DFT results

## Au1 Cu4 Si1 (Imma)
r2SCAN results
V/N: 12.8 Å³ per atom

## Bi1 Ru1 Sc2 (P4/mmm)
r2SCAN results
bare plasma frequency ωpl: 4.80 eV
root-mean-square Fermi velocity: 8.40 ×10⁵ m/s
ρ·λ: 19.8 ×10⁻¹⁶ Ω m²
lowest plasma frequency ωp: 3.08 eV
max. plasma freq.: 5.46 eV
ρ0λ along the best axis: 16.5 ×10⁻¹⁶ Ω m²

## In4 Zn1 (I4/mmm)
r2SCAN results
average Bader charge of Zn: -0.09 e
average Bader charge of In: 0.02 e

## Au3 In1 Sr4 (Pmm2)
r2SCAN results
Bader volume averaged over Sr sites: 21.9 Å³
Bader volume averaged over Au sites: 39.5 Å³
Bader volume averaged over In sites: 41.2 Å³

## Ni2 O6 Sb1 Zn1 (R3)
r2SCAN+U results
incompressibility: 181 GPa

## I5 K3 Na2 (Immm)
r2SCAN+rVV10 results
Na–I nearest-neighbor distance: 3.19 Å
K–I nearest-neighbor distance: 3.42 Å

## Mn7 Ti5 (P-3m1)
r2SCAN + spin-orbit coupling results
MAE per unit volume: -0.97 MJ/m³
E_MAE: -0.15 meV per magnetic atom
spin magnetization μ₀M: 0.51 T

## Ni1 Pd1 Sn2 Sr1 (I-4m2)
r2SCAN results
V/N: 22.8 Å³ per atom

## Cl2 I4 K2 Ti1 (C2/m)
r2SCAN+rVV10 results
potassium electric field gradient (Vzz): -0.57 ×10²¹ V/m²
asymmetry parameter η of the K EFG tensor: 0.46
K NQCC (absolute value): 0.837 MHz
maximum potassium nuclear quadrupole resonance (NQR) frequency: 0.433 MHz
titanium electric field gradient (Vzz): -5.20 ×10²¹ V/m²
asymmetry parameter η of the Ti EFG tensor: 0.02

## Ag2 Sc1 Zn2 (Cm)
r2SCAN results
average Bader charge of Sc: 1.53 e
average Bader charge of Ag: -0.59 e
average Bader charge of Zn: -0.17 e

## Cs4 Ge1 P4 S12 (C2/c)
r2SCAN+rVV10 results
incompressibility: 13 GPa

## NbGaGe (Cmcm)
r2SCAN results
average Bader charge of Nb: 0.88 e
average Bader charge of Ga: -0.22 e
average Bader charge of Ge: -0.66 e